Compound, Space group, System, Functional, Remark, Result
Si–H oxidation in Si(SiH3)F2–H (Si model cluster) by HO2⁻(aq), -, "3 more waters included explicitly, 1 mol dm⁻³ etchant, oxidation proceeds stepwise", ωB97M-V/SMD//B3LYP-D4, "this method missed its lab check; probably too high, as this functional overestimates saddles with a long O-O bond", gas-phase electronic energy component of the Gibbs free energy of activation at 25 °C 83.2 kJ mol⁻¹; continuum solvation correction ΔΔG_solv to the free-energy barrier at 25 °C 0.1 kJ mol⁻¹; zero-point correction to the Gibbs free energy barrier at 25 °C -9.1 kJ mol⁻¹; ΔH_therm contribution to ΔG‡(25 °C) 0.2 kJ mol⁻¹; entropic contribution (−TΔS‡) to the Gibbs free energy of activation at 25 °C -0.5 kJ mol⁻¹
isolated neutral Ag–Hg atom pair, -, "vs. Ecm, classical scattering on the repulsive part of V(r), lowest state found", scalar-relativistic LDA, not checked against measurements, transport cross-section σtr at E = 100 eV 5.71 Å²; transport cross-section σtr at E = 300 eV 3.73 Å²; transport cross-section σtr at E = 1000 eV 2.14 Å²; transport cross-section σtr at E = 3000 eV 1.21 Å²
monoclinic HfO2, P21/c, "Mn on Hf's site, net spin 3 μB at charge 0 and 4 μB at charge -1", HISS, the host also self-traps holes; such values missed their lab check, full width at half maximum of the emission band at 0 K for hole capture at charge -1 0.54 eV
Hf-Rh-Sn compound HfRhSn, "P-62c, No. 190", at the r2SCAN equilibrium geometry, r2SCAN with spin–orbit coupling + Boltzmann transport with a constant relaxation time, the same calculation in r2SCAN missed its lab check on Hall coefficients for a constant mean free path; so anisotropic that a polycrystal's value can lie far from the mean, "295 K ordinary Hall coeff. (low field, B along a, − for electrons, + for holes) -6.86 ×10⁻¹⁰ m³/C; low-field ordinary RH (295 K, H ∥ c) -11.8 ×10⁻¹⁰ m³/C; low-field ordinary Hall constant at 295 K, averaged over field directions (positive if hole-like) -8.49 ×10⁻¹⁰ m³/C"
the reaction SiCl2CH3* → CH3* + SiCl2* on Mo(110), -, -, rev-vdW-DF2, "this method missed its lab check; the barrier may be far too high, as the path may not begin at the reactant's lowest pose; further bonds break past the saddle", energy barrier for the surface reaction from the adsorbed initial state 2.47 eV
gaseous InMe2(SiMe3), -, name: dimethyl(trimethylsilyl)indium, ωB97M-V without VV10//ωB97X-D3(BJ), -, electric dipole moment 0.77 D
gaseous AsH3⁺, -, "doublet, cation of: arsine", ωB97X-D3(BJ), -, center-to-ligand As-H separation 1.493 Å; H–As–H angle 112 degrees
fivefold site on the (100) surface of ScF3, -, "reaction Sc(OCH3)2* + F* + CH3OH(g) → Sc(OCH3)3* + HF(g) at a top Sc atom (originally bonded to 5 F), A = 1.62 nm² per surface cell", RPBE//r2SCAN+rVV10, not checked against measurements; a state may be metastable, ligand uptake energy (negative = exothermic) 1.37 eV
amorphous InGaZnO4 of low density (5.24 g/cm³), -, "O atom (bonded to 2 Ga and 1 Zn; 3.11 Å from the defect) at an O vacancy holding one H (charge +1; as H on metal; the missing O was bonded to 1 Ga and 2 Zn; nearest metals Ga at 1.6 Å, Zn at 2.0 Å, Zn at 2.1 Å, Zn at 3.4 Å and Ga at 3.6 Å)", LAK on r2SCAN geometries, such values missed their lab check; a learned potential made the glass, nuclear quadrupole coupling constant C_Q of ¹⁷O 3.75 MHz
AlH* → Al* + H* step on the (110) surface of RhAl with mixed Al/Rh termination, -, -, RPBE//rev-vdW-DF2, -, energy barrier for the surface reaction from the adsorbed initial state 0.48 eV
amorphous SiO2 of low density, -, "one Ne atom, at one cell's bottleneck, centred 2.93 Å from the nearest atom of the undisturbed glass, closest contact Ne to O 2.95 Å", rev-vdW-DF2 on r2SCAN+rVV10 geometries, "not checked against measurements; the glass is a bond-switching model; a lower path may be missing; the top is approximate, as no saddle converged", "Ea for permeation (highest transition state on the easiest route through the glass vs. the free gas) -0.05 eV; overall diffusion barrier along the optimal minimum-energy path (MEP) through the glass, referenced to the lowest-energy site 0.03 eV"
Cu-Al compound CuAl2, "I4/mcm, No. 140", helium trapped by the copper vacancy, PBEsol on rescaled r2SCAN geometries, not checked against measurements, log₁₀ cv for 50% He trapping at 100 °C (cv in vacancies per host atom) -7.9; log₁₀ cv for 50% He trapping at 400 °C (cv in vacancies per host atom) -5.1; log₁₀ cv for 50% He trapping at 800 °C (cv in vacancies per host atom) -3.7
the gas-phase reaction Ti(CH3CH(CH3)O)4 → Ti(CH3CH(CH3)O)3 + CH3CH(CH3)O, -, -, ωB97M(2)//PBE0-D3(BJ), not checked against measurements, enthalpy change for the reaction at 298 K 409.8 kJ mol⁻¹
gaseous V(iPr)Cl3, -, name: trichloro(isopropyl)vanadium, B2GP-PLYP-D3(BJ)//ωB97X-D3(BJ), not checked against measurements; spin-contaminated, ionisation energy (vertical) 7.83 eV; first adiabatic ionization energy (cation relaxes to a rearranged structure) 8.16 eV; EA_vert 2.83 eV; adiabatic electron affinity EA_ad 3.34 eV; anion VDE 3.95 eV
"W (110), bare", -, "reaction BuCHCH2 → C6H11* + H* (by C-H scission; BuCHCH2 = 1-hexene), 1.13 nm² supercell, gas pressure 10 Pa", transition-state theory on rev-vdW-DF2//r2SCAN+rVV10, this method missed its lab check on sticking probabilities, "Arrhenius activation energy at 250 °C, relative to the adsorbed state 0.17 eV; log k (base 10, k in s⁻¹) for the surface reaction from the adsorbed state at 250 °C 11.5; base-10 logarithm of the reverse rate coefficient in s⁻¹ at 250 °C 7.7; log10 of the fraction of impinging molecules that react at 250 °C 0.0"
freestanding (100)-oriented nonpolar Pbcn ZrO2 thin film with a thickness of 6 cation layers, -, "hkl for a 5.0 × 5.6 × 5.2 Å cell, ε_biax = +1.5%, bare", r2SCAN+rVV10, not checked against measurements; the Pbcn crystal isn't quite a minimum, average metal–oxygen bond distance for surface O bonded to 2 cations 1.97 Å; average Bader charge on surface O atoms bonded to 2 cations -1.23 e
wurtzite-structure AlN with 33.3% of its cation sites occupied by Lu, -, "(0001) layer biaxially strained by +1%, one Al32Lu16N48 quasirandom cell, no configurational averaging", PBEsol, not checked against measurements, static k value perpendicular to the c-axis at fixed strain 9.97; clamped static relative permittivity along the c axis 13.64
gaseous BBr3(NH3), -, -, PBE0-D3(BJ), -, molecular dipole moment 5.76 D; ε_HOMO -7.45 eV; theoretical ΔE_HOMO-LUMO 6.38 eV; zero-point correction 124.0 kJ mol⁻¹; standard-state entropy at 298 K 365 J/(mol K); wavenumber of the strongest IR-active mode in the harmonic approximation 977 1/cm
non-crystalline In–Ga–Zn oxide with [In]:[Ga]:[Zn] = 3:2:1, -, "Zn atom (bonded to 4 O; 3.52 Å from the defect) at an O vacancy holding one H (charge -1; as H on metal; the missing O was bonded to 3 In and 1 Ga; nearest metals Ga at 2.0 Å, In at 2.3 Å, In at 2.3 Å, In at 2.8 Å and Zn at 3.5 Å)", LAK on r2SCAN geometries, "such values missed their lab check; a learned potential made the glass; it may ionize in a larger cell; metals trap two of the electrons, and in HSE06 such forms are almost never as stable as charge +1; includes a lasting rearrangement of the glass; the sign means little, as η is near 1", C_Q (e²qQ/h) of ⁶⁷Zn 20.3 MHz
gas-phase reaction Mo(N(CH3)2)4 → MoH(N(CH3)2)3 + CH3NCH2, -, -, CCSD(T)//PBE0-D3(BJ), the same calculation in ωB97M-V missed its lab check on main-group barriers; the saddle lies below the separated products; the products need a change of spin, ΔH‡ at 298 K for one step 106.8 kJ mol⁻¹
aqueous cleavage of the Si-F bond of Si(OSiH3)2(OH)-F (a cluster model of fluorinated SiO2) by OH⁻, -, "plus 3 explicit H2O, etchant conc. 1 M, proceeding associatively", ωB97M-V/SMD//B3LYP-D4, this method missed its lab check, gas-phase electronic energy component of the Gibbs free energy of activation at 25 °C 36.2 kJ mol⁻¹; continuum solvation correction ΔΔG_solv to the free-energy barrier at 25 °C 15.9 kJ mol⁻¹; zero-point correction to the Gibbs free energy barrier at 25 °C -0.6 kJ mol⁻¹; ΔH_therm contribution to ΔG‡(25 °C) -7.1 kJ mol⁻¹; entropic contribution (−TΔS‡) to the Gibbs free energy of activation at 25 °C 16.7 kJ mol⁻¹
isolated slab with 8 metal-atom layers built from bulk P42/nmc Hf0.5Zr0.5O2 in the (100) orientation, -, "indexed with a = 3.6 Å, b = 3.6 Å, c = 5.2 Å, Hf and Zr on alternating planes, each surface with 1 NH in place of O per 37 Å²", r2SCAN+rVV10, "not checked against measurements; the film left that phase as it relaxed, and what it became depends on the search; sensitive to the arrangement of H", unsigned vacuum potential jump ΔV_vac between opposite faces 0.00 eV
amorphous Ga2O3, -, "O atom (neighbours Ga at 1.84 Å (which has 3 O), Ga at 1.91 Å (5 O), Ga at 1.92 Å (4 O); 2.51 Å from the defect) at an O vacancy (charge +1; the missing O was bonded to 3 Ga; nearest metals Ga at 1.7 Å, Ga at 1.9 Å, Ga at 2.1 Å, Ga at 3.0 Å and Ga at 3.5 Å)", LAK on r2SCAN geometries, a learned potential made the glass; this form is never the stable one in HSE06, Ns↑ − Ns↓ in the atom's PAW sphere 0.007 electrons; p-orbital spin population in the atom's PAW sphere 0.049 electrons
wurtzite-structure ZnO with 4.17% cation-site occupancy by tin and 4.17% charge-compensating metal-site vacancies, -, "zero stress, one Zn44Sn2O48 special quasirandom structure (SQS)", r2SCAN+rVV10, not checked against measurements, kt2 (electromechanical coupling) 16.1 %
tetragonal SrTiO3, "I4/mcm, No. 140", "defect pair of a vacant O site and a vacant Ti site (Va_O–Va_Ti), charge -1, spin 1/2, on the O site with 4 Sr and 2 Ti at a mean 2.49 Å, about C1 symmetry, nucleus: O with 1 Ti at 2.00 Å and 4 Sr at 2.49 to 3.06 Å, with the most spin", r2SCAN on HSE06 geometries, this charge is never the stable one; some of the distortion may be the host's own, ¹⁷O quadrupole coupling constant -12.2 MHz; spin density integrated over the atom's Voronoi cell 0.710 electrons
"SF6 adsorbed on TiN(111), with a full layer of O in the places of the next N, and H on one O in three", -, "coverage 1.08 per nm², reacted: split into SF4 (unbound) and 2 × F (on Ti), 2 S-F bonds opened", rev-vdW-DF2, not checked against measurements; an idealized termination; other products may be lower, energy change on reactive adsorption of the gas-phase molecule (negative if exothermic) -4.01 eV
AlH2(CH3)* on Al/Co-terminated CoAl(110), -, -, detailed balance with unit sticking on r2SCAN+rVV10//rev-vdW-DF2, the same calculation in rev-vdW-DF2 missed its lab check on binding energies; the slab's lower magnetic state isn't used, lg(k_des/s⁻¹) at T = 200 °C -28.0; lg(k_des/s⁻¹) at T = 300 °C -20.3; lg(k_des/s⁻¹) at T = 400 °C -15.0
dangling bond on a Si atom bound to one other Si and two O atoms in the vicinity of the SiO2 interface on (110) Si0.75Ge0.25 pseudomorphic to Si, -, "1.4 Å into the amorphous SiO2 from interface 1, total charge 0, reaction: Si• + H2 → Si-H + H", HISS, "one path at one site in one model; the released atom ends up bonded, not free; the same calculation in HSE06 missed its lab check", forward activation energy 0.83 eV; reverse barrier 0.81 eV; reaction energy (negative = exothermic) 0.02 eV
MoO(HCl)(NH)Cl2 adsorbed on the Mo/N-terminated (001) surface of β-Mo2N, -, -, rev-vdW-DF2, "some starts fell apart, so it may be short-lived", d_Mo–N of the adsorbed species 1.89 Å; d_N–H of the adsorbed species 1.02 Å; d_Mo–O of the adsorbed species 1.89 Å
an isolated pair of neutral N and Sb atoms, -, "lowest electronic state found, head-on collision, by centre-of-mass energy", scalar-relativistic Hartree-Fock, not checked against measurements, distance of closest approach at 1000 eV 0.4535 Å; distance of closest approach at 3000 eV 0.2893 Å
the gas-phase dissociation ReI5 → ReI4 + I, -, -, r2SCAN-D4//ωB97X-D3(BJ), not checked against measurements, bond cleavage energy at 0 K 1.54 eV
an adlayer of Cp on Si-terminated C54-TiSi2(111), -, 1.82 nm² cell, rev-vdW-DF2, not checked against measurements, "average formation energy per adsorbate at a coverage of 0.6 nm⁻², relative to gas-phase CH4 and H2 5.44 eV; average formation energy per adsorbate at a coverage of 1.1 nm⁻², relative to gas-phase CH4 and H2 5.45 eV; average formation energy per adsorbate at a coverage of 2.2 nm⁻², relative to gas-phase CH4 and H2 5.46 eV; average formation energy per adsorbate at a coverage of 3.3 nm⁻², relative to gas-phase CH4 and H2 5.63 eV; average formation energy per adsorbate at a coverage of 3.9 nm⁻², relative to gas-phase CH4 and H2 5.70 eV; average formation energy per adsorbate at a coverage of 4.4 nm⁻², relative to gas-phase CH4 and H2 5.80 eV"